| Crystal | Symmetry | Case | Functional | Remark | Result |
|---|---|---|---|---|---|
| the gas-phase dissociative electron attachment e⁻ + MnCl(CO)3 → MnCl(CO)2⁻ + CO | - | - | CCSD(T)//ωB97X-D3(BJ) | not checked against measurements; some of this molecule's thresholds have a large triples correction; a ground state's spin is unsure | thermochemical threshold at 0 K -0.47 eV |
| amorphous Ta2O5 with 4.7 OH/nm² | - | reaction O-Zr(NEtMe)3* + H2O → O-Zr(NEtMe)2(OH)* + HNEtMe (co-reactant's ligand exchange; following O-H* + Zr(NEtMe)4 → O-Zr(NEtMe)3* + HNEtMe; the grafted Zr is bonded to one O and one OH of the surface), surface supercell of 1.27 nm² | r2SCAN+rVV10 | this method missed its lab check on barriers; a barrierless path may exist; a higher saddle may lie on the way; a lower path may exist; one patch of a glass that a learned potential made; other bonds change too; the saddle covers only a later part of the step; the saddle covers only part of the step | barrier for the back reaction of the adsorbed products 0.10 eV |
| disilicon dinitride oxide | Cmc2_1, orthorhombic | phosphorus atom occupying a silicon lattice site, total magnetic moment 0 μB for q = -1 and 1 μB for q = -2 | DD-r2SCAN | it has rearranged away from the named sites; one charge is never the lowest (negative U); one vibration describes it poorly; such values missed their lab check | mean number of phonons emitted (Huang–Rhys factor) on relaxing in charge state -1 from the charge -2 geometry 43; effective phonon energy ħΩ in charge state -1, along the -1/-2 configuration coordinate 58 meV; effective phonon energy ħΩ in charge state -2, along the -1/-2 configuration coordinate 26 meV; spectral width of the emission at T = 0 K (h⁺ capture, initial q = -2) 0.58 eV |
| gaseous ReO2(OMe) | - | name: methoxodioxorhenium | binary-encounter-Bethe (BEB) theory on G0W0 levels//ωB97X-D3(BJ) | not checked against measurements | maximum of the total ionization cross section σ_ion(E) for electron collisions 12.5 Å²; electron kinetic energy at the ionisation cross-section peak (E_peak) 86 eV |